Simulation summary

compound & symmetry & system & method & formation enthalpy [eV/atom] \\
\hline
Sb1.875Y0.125S3 & Pnma & random substitutional alloy & r2SCAN+rVV10 & -0.44 \\
paramelaconite (Cu4O3) & - & - & r2SCAN & -0.65 \\
Pb0.733Cr0.267Te & Fm-3m & random substitutional alloy & r2SCAN+rVV10 & -0.39 \\
AgGa0.233In0.767O2 & R-3m & random substitutional alloy & r2SCAN & -1.27 \\